compound  space group  case  functional  density of states within about 0.2 eV of the Fermi level [states/eV per atom]
Hf-Co-Zn compound Hf2Co2Zn  Immm  (100)-oriented surface, slab thickness = 8.0 Å  PBEsol  0.739